Simulation summary

Q: What does DFT (r2SCAN) give for Hf<sub>2</sub>Pd<sub>9</sub>In in P4/mmm?
A: The cell volume per atom is 15.8 Å^3/atom.

Q: What does r²SCAN+U give for CeHg<sub>2</sub>Co<sub>3</sub>F<sub>12</sub> in C2/m?
A: The cell volume per atom is 18.9 Å^3/atom.